DFT results

Formula & Symmetry & System & Theory & Remark & Result \\
\hline
(001)-oriented Mo2Fe surface & Fmmm, No. 69 & 19.3 Å thin film & vdW-DF2 & - & work function 4.7 eV \\
HSnPO3 & Cc, No. 9 & isolated sheet, 1-layer & rev-vdW-DF2 & - & ionization potential 6.3 eV \\
(110)-oriented CoRhAl2 surface & P4/mmm, No. 123 & 8.3 Å thin film & r2SCAN+rVV10 & doubtful & work function 4.9 eV \\
Hf2ZrTi2N5 & Imm2 & C substituting for N (site 4 of 5), 10% C & vdW-DF-C09 & - & density of states within about 0.4 eV of the Fermi level 0.352 states/eV per atom \\